Calculated properties

1. intermetallic CoPt$_4$Ni$_2$Cu [P4mm, #99]: PBEsol+DMFT maximum long-time d-shell magnetic moment in the paramagnetic phase 1.280 Bohr magnetons, highest instantaneous on-site magnetic moment of the d electrons 1.774 Bohr magnetons
2. Ge1 Si3 V1 W1 [Amm2, #38]: MACE-MPA-0 (machine-learned potential) ΔH$_f$ -0.29 eV per atom
3. Br1 La1 O1, (101) thin film, about 14 Å thick, with Sb for the outermost La: PBEsol electron affinity (EA) 3.22 eV
4. yttrium iridium antimonide (Y$_5$Ir$_2$Sb) [I4/mcm, #140]: PBEsol stiffness matrix element C33 75.75 GPa, stiffness matrix element C44 34.32 GPa, Poisson's ratio (Hill) 0.340
5. magnesium cadmium zinc oxide (MgCdZn$_4$O$_6$), (100) thin film, about 13 Å thick ({001} on the underlying tetragonal axes), with Ni for the outermost Zn: r2SCAN electron affinity (EA) 4.27 eV
6. Sr2CuO2At [R-3m], Cd substituting for Cu, 1 in 4: v2-sregTM total spin magnetic moment of the cell 1.009 Bohr magnetons, largest local magnetic moment (spin contribution) 0.151 Bohr magnetons
7. intermetallic Hf$_5$Ga [Cmmm, #65], (010)-oriented surface, 6.5 Å film: r2SCAN surface energy 2.09 J m-2
8. intermetallic NbPd$_9$Ag$_2$ [P4/mmm, #123], cadmium-on-silver substitution (Cd$_{Ag}$), 1 in 4: PBEsol ΔE$_{sub}$ -0.94 eV
9. half-Heusler TiPtGe [F-43m], Rh substituting for Ti, 1 in 8: r2SCAN unit-cell edge length a 5.952 Å, doped-site bond distance d$_{avg}$, averaged over the 4 nearest neighbours 2.592 Å, relative variation of the volume per atom 0.239 %
10. ordered NbS$_{0.5}$Se$_{1.5}$ [P$\bar{6}$m2, #187], antimony-on-niobium substitution (Sb$_{Nb}$) (site 1 of 3), 1 in 12: rVV10 density of states within about 0.4 eV of the Fermi energy 0.694 states/eV per atom
11. N1 P2 W3 [R32, #155]: PBEsol volume per atom 13.0 Å3/atom
12. aluminum sulfide (Al$_2$S$_3$) [Cmc2$_1$, #36]: DD-r2SCANH calculated band gap E$_g$ 4.30 eV; vs experiment: Al2S3 (P61): band gap 4.1 eV
13. intermetallic Pd$_5$Ag$_4$Zn [P4/mmm, #123], (110)-oriented surface, 6.0 Å film: rev-vdW-DF2 (remark: doubtful: it includes the strain energy of another functional's geometry) surface energy 1.49 J m-2
14. Pt2 S5 Se1 Ti1 [P3m1, #156]: r2SCAN-L (remark: doubtful: it includes the strain energy of another functional's geometry) ΔH$_f$ -0.74 eV per atom
15. intermetallic ZrPd$_3$ [I4/mmm, #139]: EAM (force field) incompressibility 160 GPa
16. manganese aluminum fluoride (MnAlF$_5$) [Cmcm, #63]: r2SCAN+rVV10 largest local magnetic moment (spin contribution) 4.365 Bohr magnetons; vs experiment: MnAlF5 (phase not stated): ordered moment 4.05 μB (for Mn, 1.2 K)
17. NiVO4 [C2/m], (001) surface, 18.0 Å film: r2SCAN+rVV10 (remark: doubtful: it includes the strain energy of another functional's geometry) surface energy 0.65 J m-2
18. indium nickel oxide (InNiO$_3$) [R3c, #161], cobalt-on-nickel substitution (Co$_{Ni}$), 1 in 8: PBEsol (remark: doubtful: the moment doesn't fit the electron count, so bands are partly filled on this k-mesh) total spin magnetic moment of the cell 6.731 Bohr magnetons, largest local magnetic moment (spin contribution) 0.813 Bohr magnetons
19. intermetallic IrRhAl$_4$ [C2/m, #12], (010)-oriented surface, 7.1 Å film: PBEsol work function Φ 4.57 eV
20. cadmium indium oxide (CdIn$_2$O$_4$) [I4$_1$/amd, #141], silver-on-cadmium substitution (Ag$_{Cd}$), 1 in 4: r2SCAN ΔE$_{sub}$ 3.40 eV
21. ordered Hf$_{0.5}$Zr$_{0.5}$SSe [P2$_1$/m, #11], neutral zirconium-on-hafnium antisite (Zr$_{Hf}$), 24-atom cell: HSE06+D3 average nearest-neighbor outward relaxation at the defect site 0.018 Å, largest host-atom relaxation distance 0.024 Å
22. Ca3Tl4Al2 [C2/m]: BEEF-vdW 589 nm reflectivity 65.45 %, optical constant n at 589 nm 2.811, k (589 nm) 4.245, optical constant n at 193 nm 0.470, k (193 nm) 1.734
23. sodium rhenium iodide (Na$_2$ReI$_6$) [P$\bar{3}$1m, #162]: rVV10 (remark: not the ground state) stiffness matrix element C44 2.53 GPa, Γ-point frequency of the computational cell's topmost phonon branch 164.2 1/cm, largest local magnetic moment (spin contribution) 2.196 Bohr magnetons, Poisson's ratio (Hill) 0.330
24. orthorhombic SrZrO$_3$ [Pnma, #62], hafnium-on-strontium substitution (Hf$_{Sr}$), 1 in 8: PET-OMat-S (machine-learned potential) ΔE$_{sub}$ 3.23 eV
25. CaMg3Zn8 [Cm], neutral Mg vacancy (next to 4 Mg and 12 Zn), 36-atom cell, from the pure elements: HSE06 (remark: doubtful: it includes the strain energy of another functional's geometry) energy of formation 1.00 eV
26. SrB2C2 [P4/mbm], (100) surface, 13.5 Å film: HSE06 electron affinity (EA) 3.86 eV
27. intermetallic Ti$_3$Cu$_4$ [I4/mmm, #139], cadmium-on-titanium substitution (Cd$_{Ti}$) (10-fold site), 1 in 15: WC density of states within about 0.4 eV of the Fermi energy 0.563 states/eV per atom, total spin magnetic moment of the cell 0.015 Bohr magnetons, largest local magnetic moment (spin contribution) 0.003 Bohr magnetons
28. intermetallic WCo$_8$ [I4/mmm, #139], zinc-on-cobalt substitution (Zn$_{Co}$) (next to 10 Co and 2 W), 1 in 24: PBEsol density of states within about 0.4 eV of the Fermi energy 1.204 states/eV per atom, spin polarization around the Fermi energy -41.78 %, total spin magnetic moment of the cell 24.76 Bohr magnetons, largest local magnetic moment (spin contribution) 1.335 Bohr magnetons
29. ordered Sn$_{0.0625}$Ge$_{0.875}$Si$_{0.0625}$ [R3m, #160], neutral copper interstitial defect (Cu$_{i}$), 48-atom cell, from the pure elements: r2SCAN energy of formation 1.91 eV
30. La5ScAs2S [Cm]: PBEsol ΔH$_f$ -1.08 eV per atom
31. intermetallic Ni$_4$CuSn [C2/m, #12]: MACE-MPA-0 (machine-learned potential) G$_{Hill}$ 57.69 GPa, modulus of elasticity (Hill average) 153.6 GPa, Poisson's ratio (Hill) 0.332, polycrystalline longitudinal sound velocity 4.968 km s⁻¹, transverse acoustic velocity v$_T$ in polycrystalline form 2.493 km s⁻¹, θ$_D$ from elastic constants 359.3 K
32. MgZr3Pt2PdIn2 [Cm], neutral In-on-Zr antisite (13-fold site), 27-atom cell, from the pure elements: PET-OMat-S (machine-learned potential) energy of formation 1.22 eV